Calculated properties

[HSE06+D3(BJ)] PtNbS4 (#10) (remark: doubtful: the cell and its end members may not have kept one structure): mixing energy relative to PtS2 and NbS2 in the P-3m1 structure = 173.7 meV atom⁻¹
[HSE06+D3(BJ)] Pt3NbS8 (#164) (remark: doubtful: the cell and its end members may not have kept one structure): mixing energy relative to PtS2 and NbS2 in the P-3m1 structure = 132.2 meV atom⁻¹